PbBiS2F (space group P4/nmm) | r2SCAN+rVV10 shifted to the HSE06 gap | computed onset energy in excess of the band gap E_g: 0.01 eV | E_onset (direct absorption, α = 10/μm): 1.86 eV | α at 589 nm (direct transitions only): 29 per μm | ideal solar conversion efficiency of a 0.5 micron thick PV cell without phonon-assisted absorption: 31.9 %
AuSbS2 (space group P-1) | r2SCAN+rVV10 shifted to the HSE06 gap | computed onset energy in excess of the band gap E_g: 0.16 eV | E_onset (direct absorption, α = 10/μm): 2.66 eV | α at 589 nm (direct transitions only): 1.8 per μm | ideal solar conversion efficiency of a 0.5 micron thick PV cell without phonon-assisted absorption: 20.4 %
MgCdMnTe3 (space group P3m1) | r2SCAN+rVV10 shifted to the HSE06 gap | computed onset energy in excess of the band gap E_g: 0.07 eV | E_onset (direct absorption, α = 10/μm): 3.06 eV | α at 589 nm (direct transitions only): 0.00 per μm | ideal solar conversion efficiency of a 0.5 micron thick PV cell without phonon-assisted absorption: 11.4 %
BaSr5Te6 (space group C2/m) | r2SCAN shifted to the HSE06 gap with spin–orbit coupling | computed onset energy in excess of the band gap E_g: 0.69 eV | E_onset (direct absorption, α = 10/μm): 3.21 eV | α at 589 nm (direct transitions only): 0.00 per μm | ideal solar conversion efficiency of a 0.5 micron thick PV cell without phonon-assisted absorption: 4.8 %
Ag2PoI4 (space group I4/m) | r2SCAN+rVV10 shifted to the HSE06 gap | computed onset energy in excess of the band gap E_g: 0.24 eV | E_onset (direct absorption, α = 10/μm): 2.99 eV | α at 589 nm (direct transitions only): 0.00 per μm | ideal solar conversion efficiency of a 0.5 micron thick PV cell without phonon-assisted absorption: 11.5 %
Bi2TeSeBr2 (space group P3m1) | r2SCAN shifted to the HSE06 gap with spin–orbit coupling | computed onset energy in excess of the band gap E_g: 0.02 eV | E_onset (direct absorption, α = 10/μm): 1.63 eV | α at 589 nm (direct transitions only): 17 per μm | ideal solar conversion efficiency of a 0.5 micron thick PV cell without phonon-assisted absorption: 20.7 %
Na4LiAt5 (space group R-3m) | r2SCAN shifted to the HSE06 gap with spin–orbit coupling | computed onset energy in excess of the band gap E_g: 0.04 eV | E_onset (direct absorption, α = 10/μm): 4.02 eV | α at 589 nm (direct transitions only): 0.00 per μm | ideal solar conversion efficiency of a 0.5 micron thick PV cell without phonon-assisted absorption: 10.9 %
BiTeCl (space group P3m1) | r2SCAN shifted to the HSE06 gap with spin–orbit coupling | computed onset energy in excess of the band gap E_g: 0.08 eV | E_onset (direct absorption, α = 10/μm): 1.64 eV | α at 589 nm (direct transitions only): 20 per μm | ideal solar conversion efficiency of a 0.5 micron thick PV cell without phonon-assisted absorption: 28.1 %
Al2Te5 (space group Cmc2_1) | r2SCAN+rVV10 shifted to the HSE06 gap | computed onset energy in excess of the band gap E_g: 0.20 eV | E_onset (direct absorption, α = 10/μm): 1.85 eV | ideal solar conversion efficiency of a 0.5 micron thick PV cell without phonon-assisted absorption: 24.1 %
Sr5Ca3Te8 (space group R-3m) | r2SCAN+rVV10 shifted to the HSE06 gap | computed onset energy in excess of the band gap E_g: 0.86 eV | E_onset (direct absorption, α = 10/μm): 3.35 eV | α at 589 nm (direct transitions only): 0.00 per μm | ideal solar conversion efficiency of a 0.5 micron thick PV cell without phonon-assisted absorption: 2.0 %
PrYCl3 (space group C2/m) | r2SCAN+rVV10 shifted to the HSE06 gap (remark: 4f levels left out) | computed onset energy in excess of the band gap E_g: 0.13 eV | E_onset (direct absorption, α = 10/μm): 1.37 eV | α at 589 nm (direct transitions only): 30 per μm | ideal solar conversion efficiency of a 0.5 micron thick PV cell without phonon-assisted absorption: 28.6 %
Na3Sc2PuSe6 (space group C2/m) | r2SCAN shifted to the HSE06 gap | computed onset energy in excess of the band gap E_g: 0.74 eV | E_onset (direct absorption, α = 10/μm): 3.41 eV | α at 589 nm (direct transitions only): 0.00 per μm | ideal solar conversion efficiency of a 0.5 micron thick PV cell without phonon-assisted absorption: 6.1 %
CsTlO2 (space group R-3m) | r2SCAN shifted to the HSE06 gap | computed onset energy in excess of the band gap E_g: 0.31 eV | E_onset (direct absorption, α = 10/μm): 3.23 eV | α at 589 nm (direct transitions only): 0.00 per μm | ideal solar conversion efficiency of a 0.5 micron thick PV cell without phonon-assisted absorption: 12.4 %
ScH2I3 (space group P6_3/mmc) | r2SCAN+rVV10 shifted to the HSE06 gap | computed onset energy in excess of the band gap E_g: 0.53 eV | E_onset (direct absorption, α = 10/μm): 2.71 eV | α at 589 nm (direct transitions only): 0.00 per μm | ideal solar conversion efficiency of a 0.5 micron thick PV cell without phonon-assisted absorption: 8.9 %
Au2O(TeO3)2 (space group Pba2) | r2SCAN+rVV10 shifted to the HSE06 gap | computed onset energy in excess of the band gap E_g: 0.59 eV | E_onset (direct absorption, α = 10/μm): 3.74 eV | α at 589 nm (direct transitions only): 0.00 per μm | ideal solar conversion efficiency of a 0.5 micron thick PV cell without phonon-assisted absorption: 3.0 %
MnSnO(PO4) (space group P-1) | r2SCAN+U shifted to the HSE06 gap | computed onset energy in excess of the band gap E_g: 0.35 eV | E_onset (direct absorption, α = 10/μm): 3.52 eV | α at 589 nm (direct transitions only): 0.00 per μm | ideal solar conversion efficiency of a 0.5 micron thick PV cell without phonon-assisted absorption: 9.7 %
Rb2AlPu3O12 (space group R-3m) | r2SCAN shifted to the HSE06 gap | computed onset energy in excess of the band gap E_g: 0.03 eV | E_onset (direct absorption, α = 10/μm): 2.42 eV | α at 589 nm (direct transitions only): 0.00 per μm | ideal solar conversion efficiency of a 0.5 micron thick PV cell without phonon-assisted absorption: 14.4 %
Rb2NiPd3F12 (space group C2) | r2SCAN+U shifted to the HSE06 gap | computed onset energy in excess of the band gap E_g: 0.12 eV | E_onset (direct absorption, α = 10/μm): 2.96 eV | α at 589 nm (direct transitions only): 0.00 per μm | ideal solar conversion efficiency of a 0.5 micron thick PV cell without phonon-assisted absorption: 10.1 %
SrCa8Bi6 (space group R-3) | r2SCAN+rVV10 shifted to the HSE06 gap | computed onset energy in excess of the band gap E_g: 0.35 eV | E_onset (direct absorption, α = 10/μm): 2.08 eV | α at 589 nm (direct transitions only): 12 per μm | ideal solar conversion efficiency of a 0.5 micron thick PV cell without phonon-assisted absorption: 24.6 %
Ag2AsHSe4 (space group P1) | r2SCAN shifted to the HSE06 gap | computed onset energy in excess of the band gap E_g: 0.20 eV | E_onset (direct absorption, α = 10/μm): 1.92 eV | α at 589 nm (direct transitions only): 19 per μm | ideal solar conversion efficiency of a 0.5 micron thick PV cell without phonon-assisted absorption: 26.7 %
Rb3NaAg2As2 (space group Pm) | r2SCAN+rVV10 shifted to the HSE06 gap | computed onset energy in excess of the band gap E_g: 0.35 eV | E_onset (direct absorption, α = 10/μm): 2.17 eV | α at 589 nm (direct transitions only): 6.2 per μm | ideal solar conversion efficiency of a 0.5 micron thick PV cell without phonon-assisted absorption: 20.9 %
VCrAl (space group I4mm) | r2SCAN shifted to the HSE06 gap | computed onset energy in excess of the band gap E_g: 0.26 eV | E_onset (direct absorption, α = 10/μm): 1.68 eV | α at 589 nm (direct transitions only): 36 per μm | ideal solar conversion efficiency of a 0.5 micron thick PV cell without phonon-assisted absorption: 22.8 %
LiGaP2Se6 (space group P-31c) | r2SCAN+rVV10 shifted to the HSE06 gap | computed onset energy in excess of the band gap E_g: 0.49 eV | E_onset (direct absorption, α = 10/μm): 2.88 eV | α at 589 nm (direct transitions only): 0.30 per μm | ideal solar conversion efficiency of a 0.5 micron thick PV cell without phonon-assisted absorption: 14.2 %
Cs2KYAs2 (space group Ibam) | r2SCAN+rVV10 shifted to the HSE06 gap | computed onset energy in excess of the band gap E_g: 0.09 eV | E_onset (direct absorption, α = 10/μm): 2.55 eV | α at 589 nm (direct transitions only): 2.4 per μm | ideal solar conversion efficiency of a 0.5 micron thick PV cell without phonon-assisted absorption: 22.3 %
Rb2MgZr2Se6 (space group C2/m) | r2SCAN+rVV10 shifted to the HSE06 gap | computed onset energy in excess of the band gap E_g: 0.56 eV | E_onset (direct absorption, α = 10/μm): 2.58 eV | α at 589 nm (direct transitions only): 0.00 per μm | ideal solar conversion efficiency of a 0.5 micron thick PV cell without phonon-assisted absorption: 10.1 %
KMn2PdBr8 (space group P-1) | r2SCAN+U+rVV10 shifted to the HSE06 gap | computed onset energy in excess of the band gap E_g: 0.07 eV | E_onset (direct absorption, α = 10/μm): 1.78 eV | α at 589 nm (direct transitions only): 25 per μm | ideal solar conversion efficiency of a 0.5 micron thick PV cell without phonon-assisted absorption: 31.0 %
BaAg2SiTeS3 (space group Cm) | r2SCAN+rVV10 shifted to the HSE06 gap | computed onset energy in excess of the band gap E_g: 1.02 eV | E_onset (direct absorption, α = 10/μm): 3.33 eV | α at 589 nm (direct transitions only): 0.00 per μm | ideal solar conversion efficiency of a 0.5 micron thick PV cell without phonon-assisted absorption: 5.0 %
CsCl2F (space group P4/mmm) | r2SCAN+rVV10 shifted to the HSE06 gap | computed onset energy in excess of the band gap E_g: 0.42 eV | E_onset (direct absorption, α = 10/μm): 4.57 eV | α at 589 nm (direct transitions only): 0.00 per μm | ideal solar conversion efficiency of a 0.5 micron thick PV cell without phonon-assisted absorption: 0.0 %
Na2NpPuN4 (space group P2/m) | r2SCAN shifted to the HSE06 gap | computed onset energy in excess of the band gap E_g: 0.12 eV | E_onset (direct absorption, α = 10/μm): 1.62 eV | α at 589 nm (direct transitions only): 13 per μm | ideal solar conversion efficiency of a 0.5 micron thick PV cell without phonon-assisted absorption: 29.6 %
Rb2NaBAs2 (space group C2/m) | r2SCAN+rVV10 shifted to the HSE06 gap | computed onset energy in excess of the band gap E_g: 0.44 eV | E_onset (direct absorption, α = 10/μm): 2.72 eV | α at 589 nm (direct transitions only): 0.00 per μm | ideal solar conversion efficiency of a 0.5 micron thick PV cell without phonon-assisted absorption: 10.9 %
AgCuIn2Sn2S8 (space group Imm2) | r2SCAN shifted to the HSE06 gap | computed onset energy in excess of the band gap E_g: 0.16 eV | E_onset (direct absorption, α = 10/μm): 2.33 eV | α at 589 nm (direct transitions only): 8.1 per μm | ideal solar conversion efficiency of a 0.5 micron thick PV cell without phonon-assisted absorption: 27.2 %
AgPSe3 (space group C2/m) | r2SCAN+rVV10 shifted to the HSE06 gap | computed onset energy in excess of the band gap E_g: 0.22 eV | E_onset (direct absorption, α = 10/μm): 1.87 eV | α at 589 nm (direct transitions only): 19 per μm | ideal solar conversion efficiency of a 0.5 micron thick PV cell without phonon-assisted absorption: 23.9 %